At the r2SCAN meta-GGA level, TiMoN2 (space group P63/mmc) shows a calculated energy gap of 0.0 eV.
According to r2SCAN+rVV10, Mg₅CBi₂ (space group C2/m) has an E_f of -0.1 eV/atom.
According to r2SCAN+U+rVV10, LiV6OF23 (space group Cm) has a net spin moment of 0.0 μ_B/atom.
At the HSE06 hybrid DFT level, K₂CrMnH₇ (space group Pca2₁) shows a calculated energy gap of 2.5 eV.
According to r2SCAN+rVV10, RbPbCl₃ (space group Cmcm) has a G-modulus of 9 GPa and an elastic modulus of 23 GPa.
According to r2SCAN meta-GGA, the (12-1) surface of Ni13Pt2 (space group P-1) has a surface energy of 1.9 J m⁻².
According to r2SCAN+rVV10, the LiTlBr₄ (1 2 3) surface (space group I-4) has a surface energy of 0.2 J m⁻².
At the r2SCAN meta-GGA level, Zr₃C (space group Cm) (spin polarization neglected) shows a mean atomic volume of 19 Å³/atom.
At the r2SCAN meta-GGA level, the (331) surface of Co2HfAl (space group Fm-3m) shows a surface energy of 2.6 J m⁻².
According to r2SCAN+rVV10, NiSO₃·5H₂O (space group P1) has an E_f of -1.1 eV/atom.
At the r2SCAN+rVV10 level, Sc₃TiMnP₅ (space group R-3m) (remark: the magnetic order is undecided) shows a largest atom-resolved magnetic moment of 3.59 μ_B, a J_s of 0.10 T, an absolute spin polarisation at the Fermi level of 2 % and an energy gain of the FM state over the most stable alternative spin configuration of -1 meV per magnetic atom.
According to r2SCAN meta-GGA, DyZr₃N₂ (space group P-3m1) has an E_f of -1.3 eV/atom.
At the r2SCAN meta-GGA level, the (131) surface of Ti3SiO (space group Cmcm) shows a surface energy of 1.9 J m⁻².
According to r2SCAN+rVV10, BiSnCl₅ (space group P2₁/c) has a mean atomic volume of 26 Å³/atom.
According to r2SCAN+rVV10, Sc₃Zr₄S₇ (space group P-6) has a mean atomic volume of 18 Å³/atom.
According to HSE06 hybrid DFT, CsMn₄AsS₃ (space group Cmcm) has a largest atom-resolved magnetic moment of 4.21 μ_B, a J_s of 0.00 T and an energy gain of the FM state over the most stable alternative spin configuration of -314 meV per magnetic atom.